First-principles data

Q: What does r2SCAN give for Y<sub>4</sub>Pt<sub>6</sub>ZnPdCd<sub>4</sub> (space group #8)?
A: The V/N is 20.1 Å^3/atom.

Q: What does PET-OMAD-S (machine-learned potential) give for a neutral Pt-on-Sn antisite (site 2 of 3) in Ca2RhPt3Sn4 (space group P-4m2) (30-atom cell, from the pure elements)?
A: The formation energy is 0.72 eV.

Q: What does PET-OMAD-S (machine-learned potential) give for CaPdAgZn (space group R3m)?
A: The single-crystal elastic constant C44 is 19.43 GPa, the ν (Hill average) is 0.294, the longitudinal sound speed in the polycrystalline material is 3.607 km/s, the speed of sound (shear waves, polycrystal) is 1.948 km/s and the Debye temperature from elastic constants is 238.3 K.

Task: estimate the r²SCAN+D3(BJ)-ATM result for a neutral hafnium-site vacancy (V<sub>Hf</sub>) (site 1 of 4) in Hf<sub>7</sub>ZrN<sub>8</sub> (space group #2) (32-atom cell).
Answer: density of states within about 0.4 eV of the Fermi energy 0.248 states/eV per atom

Task: estimate the r2SCAN result for a neutral niobium-site vacancy (V<sub>Nb</sub>) (site 1 of 2) in Nb<sub>4</sub>GeSe<sub>8</sub> (space group #2) (26-atom cell).
Answer: density of states within about 0.4 eV of the Fermi energy 0.350 states/eV per atom

Task: estimate the WC result for Sc<sub>2</sub>MnGaC (space group #12).
Answer: density of states within about 0.4 eV of the Fermi energy 0.470 states/eV per atom

Q: What does HSE06 give for a triclinic CuWO<sub>4</sub>(110) slab (6.9 Å film) (remark: not the ground state)?
A: The maximum site-projected spin moment is 0.791 μ_B.

Task: estimate the r2SCAN result for gallium substituting for nickel (Ga<sub>Ni</sub>) in Ba<sub>3</sub>NiO<sub>4</sub> (space group #167) (1 in 4).
Answer: total spin moment m<sub>s</sub> of the cell 5 μ_B and maximum site-projected spin moment 1.312 μ_B

Task: estimate the r2SCAN result for a Li<sub>2</sub>SrSe<sub>2</sub>(11-20) slab (space group #164) (6.4 Å film).
Answer: conduction band minimum below the vacuum level 2.02 eV

Q: What does HSE06 give for a neutral Si vacancy in Ni5Ga2Si (space group I4/mmm) (32-atom cell)?
A: The density of states within about 0.4 eV of the Fermi energy is 0.409 states/eV per atom.

Task: estimate the HSE06 result for Fe2SiGe (space group P21).
Answer: density of states within about 0.4 eV of the Fermi energy 0.272 states/eV per atom, spin polarization near E<sub>F</sub> -8.21 % and maximum site-projected spin moment 2.225 μ_B

Q: What does GFN1-xTB (tight binding) give for InGa<sub>3</sub>As<sub>2</sub>P<sub>2</sub> (space group #25)?
A: The V/N is 23.6 Å^3/atom.